{"formula": "GaAlB₄", "sg": "Immm", "xc": "AM05", "E_form [eV/atom]": 0.14}
{"formula": "CoPtNi4", "sg": "C2/m", "xc": "OFR2", "remark": "doubtful: it includes the strain energy of another functional's geometry", "E_form [eV/atom]": -0.05}
{"formula": "MgHf2C", "sg": "R3m", "xc": "WC", "E_form [eV/atom]": -0.52}
{"formula": "InGeS₃", "sg": "C2/m", "xc": "PBEsol+D3(BJ)", "remark": "doubtful: it includes the strain energy of another functional's geometry", "E_form [eV/atom]": -0.52}